Relaxed structures from a DFT study of interstitial Zn at the Al core of the 90° Shockley partial in AlAs (F-43m)

They can include metastable forms and reference structures, such as a clean host or a free molecule. Learned potentials proposed many of the starting structures, and made any amorphous part.

The defect in the dipole's cell (Al288As288Zn), relaxed in r2SCAN:
577
Lattice="19.6482 -19.728 0.0167 22.0094 19.728 -0.0284 0 0 16.0645" pbc="T T T"
As 20.429 -16.856 0.026
Al 22.718 -16.023 0.027
As 15.68 -13.563 0.025
As 22.625 -13.566 0.016
Al 18 -12.739 0.023
Al 24.907 -12.705 0.008
As 10.993 -10.277 0.029
As 17.977 -10.271 0.014
Al 20.298 -9.451 0.009
Al 13.326 -9.443 0.008
As 20.339 -6.988 0.004
Al 29.488 -6.271 0.013
Al 8.605 -6.154 0.023
Al 15.718 -6.158 0.002
Al 22.66 -6.16 -0.001
As 29.513 -3.854 0.001
As 8.505 -3.687 0.025
Al 3.8 -2.871 0.023
As 38.172 -0.417 0.013
Al 1.088 0.415 0.031
Al 7.811 0.451 0.041
As 35.465 2.832 0.029
As 14.478 3.108 -0.004
Al 37.778 3.693 0.011
Al 16.777 3.819 -0.002
As 30.671 6.083 0.029
As 16.783 6.246 0.002
As 23.652 6.167 -0.005
Al 19.085 7.037 -0.005
Al 25.989 6.971 0
Al 32.999 6.952 0.017
As 12.158 9.434 -0.014
As 26.007 9.44 0.001
As 19.075 9.481 0.003
Al 14.457 10.254 0.02
Al 21.379 10.296 -0.004
Al 28.334 10.26 0.013
As 28.296 12.732 0
As 21.321 12.751 -0.003
Al 16.688 13.558 0.017
Al 23.627 13.566 -0.005
As 23.505 16.024 -0.011
Al 18.839 16.859 0.006
As 36.219 -3.722 0.052
Al 31.763 -2.948 0.109
As 31.443 -0.582 0.094
As 3.43 -0.421 0.088
Al 35.791 0.353 0.113
Al 14.226 0.706 0.144
Al 30.677 3.578 0.068
As 14.413 12.693 0.054
Al 11.402 0.572 1.588
As 12.252 -3.608 1.879
Al 24.397 0.41 1.919
As 16.977 -16.847 2.037
Al 19.279 -16.018 2.036
As 19.174 -13.558 2.028
As 26.067 -13.518 1.999
Al 14.48 -12.769 2.035
Al 21.479 -12.737 2.024
As 14.479 -10.28 2.023
As 21.448 -10.279 2.016
As 28.344 -10.278 1.995
Al 16.813 -9.451 2.023
Al 23.752 -9.45 2.014
Al 30.659 -9.507 2.009
Al 9.829 -9.424 2.04
As 30.643 -7.085 2.004
As 16.857 -6.977 2.022
As 23.779 -6.998 2.008
As 9.835 -6.922 2.03
Al 19.197 -6.162 2.013
Al 26.09 -6.192 2.001
Al 12.187 -6.104 1.963
As 5.024 -3.677 2.036
As 19.333 -3.697 2.014
As 26.179 -3.739 1.995
Al 21.68 -2.861 1.996
Al 28.484 -2.928 1.998
Al 14.686 -2.841 1.975
As 28.842 -0.49 2.019
As 22.028 -0.412 1.984
Al 17.525 0.433 2.006
Al 39.321 0.421 1.999
As 4.225 2.871 2.013
As 17.79 2.885 2.009
As 24.717 2.864 1.984
As 10.993 2.953 1.95
Al 27.1 3.645 1.982
Al 34.219 3.563 2.047
Al 20.104 3.716 2.003
Al 6.474 3.772 1.99
Al 13.281 3.822 1.997
As 27.158 6.125 1.999
As 34.161 6.075 2.019
As 13.306 6.245 2.008
As 20.192 6.175 2.004
Al 29.507 6.929 2.037
Al 8.714 7.019 1.97
Al 15.621 7.016 2.012
Al 22.508 7.002 2.002
As 29.52 9.426 2.02
As 15.613 9.453 2.021
As 22.528 9.464 2.005
Al 17.91 10.282 2.01
Al 24.847 10.283 2.006
As 17.856 12.73 2.012
As 24.809 12.75 2.005
Al 20.148 13.562 2.006
Al 27.127 13.581 2.01
As 20.027 16.014 1.998
Al 22.311 16.848 1.996
As 21.998 19.303 2
Al 32.911 -6.204 2.076
As 32.858 -3.764 2.139
Al 7.342 -2.807 2.068
Al 35.095 -2.805 2.061
As 15.199 -0.409 2.057
As 34.565 -0.43 2.065
Al 4.621 0.425 2.072
As 31.814 2.734 2.115
As 7.014 -0.35 2.191
Al 31.274 0.294 2.296
As 11.84 -0.446 3.759
Al 11.171 -2.83 3.949
Al 27.683 0.393 3.917
Al 35.899 0.383 3.888
As 20.443 -16.852 4.042
Al 22.735 -16.022 4.043
As 15.692 -13.558 4.037
As 22.632 -13.567 4.031
Al 18.009 -12.735 4.034
Al 24.925 -12.736 4.026
As 10.993 -10.285 4.042
As 17.983 -10.272 4.027
As 24.887 -10.29 4.018
Al 20.303 -9.453 4.024
Al 27.191 -9.493 4.008
Al 13.316 -9.418 4.023
As 27.187 -7.06 4.008
As 20.341 -6.993 4.018
As 13.337 -6.92 4.004
Al 29.502 -6.331 4.01
Al 22.658 -6.163 4.014
Al 15.694 -6.126 4.023
Al 8.675 -6.033 4.042
As 29.494 -3.924 3.985
As 22.78 -3.706 4.008
As 36.268 -3.735 4.022
As 15.795 -3.648 4.027
As 8.696 -3.506 4.048
Al 3.782 -2.879 4.037
Al 18.188 -2.853 4.014
Al 25.104 -2.886 3.999
As 3.442 -0.425 4.034
As 25.376 -0.432 3.987
As 38.252 -0.416 4.017
Al 1.116 0.421 4.019
Al 20.909 0.427 4.004
As 28.227 2.82 4.025
As 35.494 2.846 4.038
As 14.35 2.892 3.986
As 21.224 2.878 4.006
As 7.57 3.015 4.009
Al 16.658 3.715 4.011
Al 23.564 3.705 3.991
Al 37.8 3.705 4.015
Al 9.858 3.807 4.001
As 9.87 6.239 3.968
As 16.735 6.166 4.015
As 23.661 6.171 4.004
Al 32.998 6.943 4.023
Al 12.168 7.035 4.015
Al 19.044 6.992 4.01
Al 25.997 6.987 4
As 19.056 9.445 4.012
As 12.158 9.462 4.013
As 26.028 9.464 4.009
Al 14.464 10.256 4.027
Al 21.361 10.276 4.012
Al 28.359 10.302 4.017
As 14.432 12.691 4.041
As 21.312 12.733 4.012
As 28.355 12.796 4.012
Al 16.71 13.548 4.021
Al 23.617 13.556 4.011
As 23.493 16.014 4.005
Al 18.88 16.858 4.01
As 18.546 -0.405 4.052
Al 14.114 0.441 4.071
Al 30.656 3.569 4.104
As 30.662 6.073 4.066
Al 31.716 -3.037 4.19
Al 8.034 0.617 4.282
As 31.253 -0.626 4.715
Al 10.349 0.61 5.406
As 28.934 -0.617 5.756
As 34.904 -0.457 5.946
As 19.175 -13.558 6.045
As 26.07 -13.523 6.045
Al 14.516 -12.729 6.042
Al 21.483 -12.739 6.041
As 14.494 -10.253 6.029
As 21.449 -10.28 6.034
As 28.346 -10.276 6.019
Al 23.755 -9.453 6.025
Al 30.655 -9.491 6.038
Al 9.83 -9.419 6.046
Al 16.824 -9.439 6.031
As 30.648 -7.061 6.039
As 16.864 -6.972 6.02
As 23.78 -7.002 6.022
As 9.837 -6.919 6.046
Al 19.2 -6.159 6.022
Al 26.095 -6.212 6.019
Al 12.184 -6.082 6.031
As 26.173 -3.762 6.011
As 5.001 -3.709 6.035
As 19.331 -3.699 6.014
As 12.246 -3.586 6.037
Al 28.491 -3.029 5.979
Al 21.673 -2.864 6.013
Al 35.145 -2.92 6.03
Al 7.307 -2.819 6.044
As 22.006 -0.415 6.013
Al 24.33 0.439 5.993
Al 39.366 0.431 6.008
As 4.22 2.876 6.039
As 11 2.93 5.953
As 17.762 2.874 6.019
As 24.69 2.886 6.01
Al 20.084 3.705 6.01
Al 27.053 3.7 5.996
Al 34.305 3.682 6.048
Al 6.484 3.761 6.043
Al 13.281 3.751 6.002
As 13.304 6.192 6.004
As 20.183 6.166 6.016
As 27.141 6.166 6.02
As 34.204 6.155 6.034
Al 8.719 7.014 5.992
Al 15.607 6.999 6.022
Al 22.501 6.991 6.012
Al 29.49 6.963 6.043
As 15.61 9.441 6.03
As 22.522 9.453 6.019
As 29.514 9.451 6.031
Al 17.911 10.262 6.021
Al 24.841 10.27 6.018
As 17.868 12.708 6.017
As 24.798 12.733 6.017
Al 20.156 13.556 6.023
Al 27.115 13.56 6.016
As 20.042 16.012 6.017
Al 22.327 16.852 6.02
As 22.054 19.314 6.021
As 16.976 -16.845 6.057
Al 19.284 -16.019 6.054
Al 32.95 -6.276 6.081
As 32.921 -3.845 6.136
Al 14.662 -2.802 6.06
As 6.746 -0.414 6.104
Al 4.469 0.416 6.076
Al 17.393 0.429 6.065
As 31.971 2.813 6.14
As 15.004 -0.353 6.187
Al 32.66 0.428 6.411
As 10.211 -0.418 7.69
Al 10.827 -2.802 7.945
As 25.547 -0.417 7.926
Al 27.941 0.414 7.853
Al 35.972 0.388 7.942
Al 24.926 -12.696 8.039
As 17.979 -10.265 8.044
As 24.903 -10.251 8.036
Al 27.216 -9.461 8.031
Al 13.324 -9.437 8.041
Al 20.301 -9.447 8.04
As 13.365 -6.957 8.018
As 20.34 -6.984 8.034
As 27.235 -7.01 8.03
Al 15.715 -6.152 8.033
Al 22.662 -6.157 8.028
Al 29.546 -6.215 8.04
As 29.611 -3.755 8.027
As 36.278 -3.787 8.03
As 15.848 -3.691 8.024
As 22.792 -3.695 8.019
Al 18.212 -2.867 8.028
Al 25.122 -2.863 8.005
As 18.583 -0.423 8.018
As 38.286 -0.431 8.021
Al 20.905 0.432 8.01
As 7.635 2.878 8.02
As 21.21 2.883 8.022
As 28.256 2.856 7.98
As 14.423 3.014 8.021
Al 23.547 3.715 8.017
Al 37.804 3.706 8.041
Al 9.885 3.771 7.957
Al 16.709 3.775 8.027
As 9.867 6.207 7.991
As 16.764 6.213 8.029
As 23.646 6.174 8.027
Al 12.169 6.997 8.01
Al 19.065 7.018 8.028
Al 25.98 6.982 8.031
Al 32.997 6.962 8.039
As 12.161 9.427 8.016
As 26.003 9.449 8.033
As 19.067 9.466 8.034
Al 14.464 10.231 8.045
Al 21.373 10.285 8.03
Al 28.331 10.267 8.04
As 21.32 12.741 8.033
As 28.296 12.737 8.031
Al 16.721 13.499 8.028
Al 23.628 13.559 8.031
As 23.51 16.018 8.03
Al 18.885 16.833 8.028
As 20.444 -16.851 8.065
Al 22.733 -16.018 8.06
As 15.685 -13.555 8.056
As 22.64 -13.558 8.05
Al 18.007 -12.732 8.052
As 10.991 -10.27 8.06
Al 8.604 -6.14 8.056
As 8.511 -3.679 8.058
Al 3.806 -2.876 8.058
As 3.449 -0.425 8.119
Al 1.119 0.42 8.083
Al 7.922 0.407 8.067
As 35.487 2.831 8.059
Al 30.658 3.623 8.086
As 30.66 6.112 8.053
As 14.433 12.667 8.078
Al 31.934 -3.022 8.204
Al 13.994 0.618 8.277
As 32.498 -0.618 8.7
Al 11.665 0.59 9.373
As 34.758 -0.61 9.829
As 12.258 -3.577 9.896
As 28.818 -0.476 9.907
As 11.001 2.915 9.944
As 26.073 -13.527 10.034
As 21.452 -10.274 10.046
As 28.346 -10.298 10.037
Al 30.655 -9.52 10.034
Al 23.758 -9.444 10.043
As 30.641 -7.096 10.035
As 23.788 -6.989 10.035
Al 19.195 -6.161 10.043
Al 26.101 -6.184 10.03
Al 12.189 -6.071 9.992
As 19.332 -3.696 10.041
As 26.195 -3.725 10.015
Al 21.678 -2.858 10.025
Al 28.508 -2.934 10.022
Al 14.705 -2.822 10.015
As 22.039 -0.409 10.001
Al 24.396 0.425 9.954
Al 39.321 0.43 10.045
As 17.787 2.882 10.033
As 24.713 2.876 10.012
Al 20.097 3.719 10.036
Al 27.087 3.668 10.02
Al 6.484 3.76 9.995
Al 13.259 3.814 10
As 27.154 6.143 10.032
As 34.154 6.079 10.042
As 13.311 6.239 10.032
As 20.189 6.177 10.039
Al 8.726 6.993 10.005
Al 15.621 7.007 10.038
Al 22.505 7.002 10.039
As 29.519 9.445 10.049
As 22.525 9.463 10.043
Al 17.912 10.271 10.046
Al 24.845 10.281 10.044
As 24.806 12.747 10.044
Al 20.152 13.552 10.044
Al 27.126 13.577 10.044
As 20.03 16.007 10.044
Al 22.315 16.846 10.036
As 21.994 19.302 10.042
As 16.984 -16.843 10.071
Al 19.289 -16.013 10.07
As 19.176 -13.554 10.059
Al 14.478 -12.768 10.064
Al 21.483 -12.732 10.053
As 14.477 -10.28 10.054
Al 16.812 -9.451 10.054
Al 9.831 -9.41 10.071
As 16.856 -6.978 10.052
As 9.841 -6.91 10.061
Al 32.935 -6.312 10.127
As 5.022 -3.684 10.075
Al 35.146 -3.04 10.054
Al 7.343 -2.819 10.098
As 15.287 -0.423 10.081
Al 4.613 0.421 10.101
Al 17.564 0.423 10.055
As 31.768 2.783 10.138
As 4.231 2.869 10.051
Al 34.2 3.574 10.056
Al 29.499 6.955 10.067
As 15.616 9.442 10.053
As 17.86 12.719 10.054
As 32.894 -3.889 10.237
As 6.993 -0.367 10.188
Al 31.065 0.401 10.38
As 11.823 -0.403 11.717
Al 27.729 0.388 11.908
Al 9.869 3.744 11.934
Al 24.92 -12.736 12.05
As 24.884 -10.29 12.049
Al 27.189 -9.497 12.04
As 27.183 -7.062 12.039
As 20.34 -6.993 12.047
As 13.34 -6.912 12.03
Al 29.498 -6.334 12.041
Al 22.657 -6.16 12.041
As 29.492 -3.923 12.012
As 22.784 -3.702 12.031
Al 18.201 -2.853 12.048
Al 25.108 -2.879 12.022
Al 11.189 -2.786 11.963
As 25.408 -0.425 11.999
As 38.113 -0.422 11.988
Al 14.127 0.418 12.039
Al 20.964 0.427 12.045
Al 35.727 0.405 12
As 28.231 2.823 12.044
As 14.351 2.882 11.995
As 21.237 2.882 12.035
As 7.565 3.018 12.049
Al 16.66 3.713 12.031
Al 23.575 3.706 12.032
Al 37.789 3.692 12.04
As 9.884 6.185 12.018
As 16.737 6.165 12.046
As 23.667 6.172 12.039
Al 12.17 7.026 12.029
Al 19.044 6.995 12.046
Al 26.003 6.985 12.045
As 12.152 9.451 12.041
As 26.032 9.463 12.046
As 28.36 12.797 12.046
Al 23.613 13.554 12.049
As 23.485 16.013 12.048
Al 18.858 16.853 12.042
As 20.44 -16.853 12.078
Al 22.732 -16.02 12.072
As 15.679 -13.569 12.068
As 22.628 -13.566 12.062
Al 18 -12.743 12.065
As 10.995 -10.278 12.071
As 17.979 -10.277 12.058
Al 20.299 -9.455 12.053
Al 13.317 -9.411 12.054
Al 15.7 -6.13 12.058
Al 8.68 -6.027 12.073
As 36.256 -3.755 12.104
As 15.81 -3.657 12.061
As 8.708 -3.498 12.079
Al 3.775 -2.883 12.071
As 3.421 -0.429 12.064
As 18.621 -0.411 12.08
Al 1.092 0.418 12.066
As 35.454 2.856 12.051
Al 30.641 3.624 12.145
As 30.654 6.111 12.094
Al 32.997 6.951 12.057
As 19.053 9.45 12.055
Al 14.467 10.223 12.067
Al 21.36 10.277 12.051
Al 28.362 10.304 12.055
As 14.437 12.649 12.107
As 21.307 12.735 12.055
Al 16.708 13.522 12.07
Al 31.712 -3.034 12.221
Al 7.89 0.611 12.275
As 31.21 -0.62 12.616
Al 10.232 0.562 13.271
As 28.901 -0.638 13.777
As 28.341 -10.294 14.047
Al 26.078 -6.215 14.047
As 26.148 -3.766 14.036
As 19.344 -3.701 14.047
Al 28.468 -3.052 14.021
Al 21.689 -2.863 14.048
Al 24.389 0.422 14.05
Al 39.239 0.412 14.042
As 11.033 2.932 14.01
As 17.779 2.888 14.043
As 24.706 2.875 14.046
Al 20.103 3.711 14.039
Al 13.345 3.799 14.003
As 13.312 6.224 14.035
As 20.191 6.171 14.049
Al 8.716 6.998 14.017
Al 22.51 6.992 14.047
Al 27.116 13.555 14.048
As 21.969 19.316 14.042
As 16.95 -16.853 14.084
Al 19.264 -16.03 14.082
As 19.161 -13.567 14.076
As 26.06 -13.517 14.075
Al 14.515 -12.729 14.078
Al 21.47 -12.745 14.071
As 14.495 -10.253 14.058
As 21.439 -10.286 14.064
Al 23.744 -9.459 14.054
Al 30.648 -9.501 14.066
Al 9.834 -9.421 14.081
Al 16.826 -9.443 14.065
As 30.627 -7.076 14.072
As 16.869 -6.976 14.055
As 23.766 -7.007 14.05
As 9.842 -6.918 14.077
Al 32.922 -6.273 14.119
Al 19.205 -6.161 14.056
Al 12.19 -6.083 14.06
As 4.996 -3.714 14.068
As 12.257 -3.578 14.056
Al 35.08 -2.914 14.099
Al 7.303 -2.839 14.065
Al 14.681 -2.816 14.09
As 34.815 -0.456 14.055
As 6.707 -0.431 14.141
As 15.091 -0.363 14.143
As 22.052 -0.417 14.056
Al 4.432 0.414 14.106
Al 17.473 0.44 14.068
As 31.957 2.842 14.132
As 4.212 2.875 14.071
Al 27.074 3.668 14.052
Al 34.278 3.689 14.093
Al 6.467 3.776 14.074
As 27.152 6.143 14.058
As 34.205 6.161 14.065
Al 15.625 7.01 14.055
Al 29.495 6.96 14.095
As 15.613 9.447 14.078
As 29.517 9.449 14.069
As 22.526 9.454 14.053
Al 17.91 10.279 14.064
Al 24.845 10.268 14.053
As 17.855 12.728 14.081
As 24.799 12.732 14.051
Al 20.144 13.571 14.06
As 20.015 16.03 14.06
Al 22.303 16.86 14.053
As 32.865 -3.849 14.182
Al 32.544 0.431 14.346
Zn 12.015 0.94 15.206
As 10.09 -0.498 15.765
Al 28.076 0.338 15.947
As 13.368 -6.961 16.046
Al 10.847 -2.89 15.989
Al 25.124 -2.856 16.048
As 25.599 -0.426 15.991
Al 20.921 0.426 16.045
As 28.285 2.809 16.027
Al 9.872 3.788 16.023
As 9.869 6.214 16.024
Al 12.174 7.007 16.049
As 24.881 -10.266 16.066
Al 27.191 -9.484 16.055
As 27.186 -7.049 16.057
As 15.855 -3.691 16.061
As 22.795 -3.699 16.057
Al 18.224 -2.87 16.06
As 18.587 -0.423 16.057
As 7.623 2.907 16.054
As 21.217 2.879 16.053
Al 23.559 3.706 16.052
